crystal & symmetry & case & functional & remark & result \\
\hline
MnGeF6 & P-1 & - & r2SCAN meta-GGA & - & arithmetic mean of the Voigt and Reuss shear moduli 25.97 GPa; aggregate Young's modulus Y (VRH) 57.27 GPa; maximum zone-centre phonon frequency ω$_{max}$ of the modelled cell 638.7 1/cm; maximum local spin moment 4.449 μ_B; ν$_{VRH}$ 0.103; longitudinal sound velocity v$_{l}$ (polycrystalline) 3.859 km s⁻¹ \\
Ag7Pb3 & C2/m & at 10 GPa & GGA-PBEsol & - & calculated band gap E$_{g}$ 0.00 eV \\
Sc4Sb2Se9 & Cm & - & PET-OMAD-S+D3(BJ) (machine-learned potential) & without LO-TO splitting & top zone-centre optical mode 287 1/cm \\
CaSe$_{4}$V$_{2}$ & C2/m & - & GGA-PBEsol & - & E$_{f}$ -1.05 eV atom⁻¹ \\
AlAsIn$_{3}$P$_{2}$Sb & Ima2 & biaxial ε$_{∥}$ = -2%, (001) plane & PBE0 & - & calculated lowest direct band-gap energy E$_{dir}$ 1.365 eV \\
Cd$_{6}$SrZn$_{4}$ & P$\bar{6}$m2 & - & OFR2 & - & density of states within about 0.4 eV of the Fermi energy 0.288 states/eV per atom \\
Pt$_{3}$Re & P6$_{3}$/mmc & - & GGA-PBEsol & - & E$_{f}$ 0.02 eV atom⁻¹ \\
Al$_{3}$Ga$_{2}$InP$_{6}$ & R3 & - & PET-MAD-S 1.6+D3(BJ) (machine-learned potential) & - & elastic stiffness coefficient c$_{44}$ 36.77 GPa; ν$_{VRH}$ 0.263; H$_{V}$ (empirical estimate) 6.811 GPa; longitudinal sound velocity v$_{l}$ (polycrystalline) 6.386 km s⁻¹; polycrystalline transverse sound velocity 3.620 km s⁻¹; Debye temperature from elastic wave velocities 434.7 K \\
Sn2C13Si & P3m1 & - & GFN1-xTB (tight binding) & - & volume 8.5 Å3/atom \\
Hf$_{2}$S$_{7}$SeZr$_{2}$ & P3m1 & uniaxially strained by -1% along [0001] & rev-vdW-DF2 & - & calculated lowest direct band-gap energy E$_{dir}$ 0.985 eV \\
NbW4V5 & P4/mmm & on the lattice of NbW4Mo5 & r2SCAN meta-GGA & - & incompressibility 165 GPa \\
AgCo & P4/nmm & - & r2SCAN meta-GGA & doubtful: it relaxed to a cell whose proportions differ from the given one's by over 8% & ν$_{VRH}$ 0.355; longitudinal sound velocity v$_{l}$ (polycrystalline) 4.359 km s⁻¹; polycrystalline transverse sound velocity 2.069 km s⁻¹; Debye temperature from elastic wave velocities 285.7 K \\